DFT results

We ran B3LYP-D4/C-PCM on the first transition state in the aqueous cleavage of the Si-O bond of Si(OH)3-OGe(OH)3 (a cluster model of SiGe's oxide) by H2PO4⁻ (3 further explicit waters, etchant at 1 mol/L, associative path; at this point: Si-O forms) and found that its Si-O distance (bond to the leaving group) is 1.652 Å, its magnitude of the imaginary frequency is 111 cm-1, its Si-O distance (forming bond) is 2.156 Å and its angle between the forming bond and the bond to the leaving group is 82 degrees.

When the reaction B(CH3)3(g) → B(CH3)2* + CH3* (dissociative adsorption) at two bonded surface atoms (bare Ge and bare Ge) on otherwise H-covered Ge(110) (1.36 nm² cell) is calculated with transition-state theory on HSE06-D3(BJ)//r2SCAN+rVV10 (remark: r2SCAN+rVV10 missed its lab check on barriers), the log10 of the rate constant of crossing the barrier in s⁻¹ (from the adsorbed state, 300 °C) is 5.7, the log10 of the rate constant of crossing the barrier in s⁻¹ (from the adsorbed state, 400 °C) is 6.6 and the log10 of the rate constant of crossing the barrier in s⁻¹ (from the adsorbed state, 500 °C) is 7.4.

When a free-standing HfO2 slab (parent phase: polar orthorhombic Pca21, orientation: (011), cation layers: 8) (polar along c, each face carrying 3 × 2 F in place of 3 O per 37 Å²) is calculated with r2SCAN on r2SCAN+rVV10 geometries (remark: not checked against measurements), the vacuum level at the polarization's positive face minus that at its negative face is -0.62 eV.

When oxygen-deficient ferroelectric o-phase ZrO2 (Pca2_1), uncompensated, O-site vacancy fraction 3.12% ((111) film, 0% biaxial strain, Zr32O62 supercell, uniform switching with O crossing the cation planes via Pbcm) is calculated with HSE06 on r2SCAN+rVV10 geometries, the computed band gap (at the transition state) is 2.52 eV.

When niobium trialuminide [I4/mmm] (D0₂₂, (001)[110] shear, other stress components relaxed) is calculated with r²SCAN (remark: past the first instability in r2SCAN), the shortest Nb-Al distance (among the unstrained crystal's neighbours, at the highest stress) is 2.71 Å, the longest Nb-Al distance (among the unstrained crystal's neighbours, at the highest stress) is 3.24 Å, the shortest Al-Al distance (among the unstrained crystal's neighbours, at the highest stress) is 2.64 Å and the longest Al-Al distance (among the unstrained crystal's neighbours, at the highest stress) is 3.21 Å.

When the point defect Re_{Cd} in zinc-blende cadmium sulfide is calculated with DD-RSH-CAM, the emission width at 300 K (electron capture at charge +2) is 0.34 eV.

We ran r²SCAN on an O atom (bonded to 1 Ga and 3 Zn; 3.30 Å from the defect) at an O vacancy (charge 0; the missing O was bonded to 4 Zn; nearest metals Zn at 1.6 Å, Zn at 1.7 Å, Zn at 1.7 Å, Zn at 2.0 Å and Zn at 3.1 Å) in a-Ga-Zn-O (cation ratio Ga:Zn = 1:5) (remark: not checked against measurements; a learned potential made the glass; with the core hole its sign may differ) and found that its initial-state O 1s binding-energy shift (relative to its element's mean in the defect-free film) is 0.72 eV and its initial-state O 1s binding-energy shift (relative to the same atom without the defect) is -0.10 eV.

We ran transition-state theory on rev-vdW-DF2//r2SCAN+rVV10 on the reaction SiH3(g) + H* → SiH4(g) (abstraction by a radical) at a surface C atom on H-terminated diamond(001)-(2×1) (A = 1.01 nm² per surface cell) (remark: r2SCAN+rVV10 missed its lab check on barriers) and found that its log10 of the rate of crossing the barrier in s⁻¹ (from the gas at 1 Torr, per free site, 700 °C) is 1.6, its log10 of the rate of crossing the barrier in s⁻¹ (from the gas at 1 Torr, per free site, 900 °C) is 2.1 and its log10 of the rate of crossing the barrier in s⁻¹ (from the gas at 1 Torr, per free site, 1100 °C) is 2.5.

We ran r2SCAN+rVV10 on polar orthorhombic HfO2 (space group Pca2_1) with 6.25% of the cations replaced by La and 6.25% by Nb (epitaxial constraint: polar phase (001), biaxial strain 0%, orientation of lowest energy for this phase, 1 SQS, Hf28La2Nb2O64) and found that its mean Bader charge of La is 2.15 e, its mean Bader charge of Hf is 2.73 e, its mean Bader charge of Nb is 2.87 e and its mean Bader charge of O is -1.35 e.

We ran r²SCAN on the point defect Zr_{Mg} in rock-salt magnesium oxide (M_tot = 1 μ_B at q = +1, M_tot = 2 μ_B at q = 0) (remark: from an extrapolated curve; such barriers missed their lab check, and real ones can be far lower) and found that its classical capture barrier from the configuration-coordinate curves (electron capture at charge +1) is 0.07 eV and its Marcus capture barrier (electron capture at charge +1) is 0.07 eV.

We ran HISS on the V_Ga(H)_3 defect near the interface of an Al2O3 overlayer on GaN(0001) (0.8 Å deep in GaN, interface 1, Ga-face (0001) GaN/Al2O3) (remark: one site in one model; includes a wider rearrangement of the stack; not checked against measurements) and found that its binding energy (positive if bound) relative to 3 free H atoms (Fermi level at the CBM of GaN) is 8.64 eV.

We ran HSE06 on a Si vacancy defect near the (001) Si/Si3N4 interface (3.8 Å on the Si side of interface 1, site bonded to 4 Si atoms) (remark: one site in one model; shallow levels aren't counted; the defect moves or rebonds away from this site; includes a wider rearrangement of the stack; the carrier is trapped on other atoms nearby; its rebonding leaves an atom further out short of a bond) and found that its stable charge with the Fermi level at the VBM of Si is 2 e and its stable charge with the Fermi level at the CBM of Si is -2 e.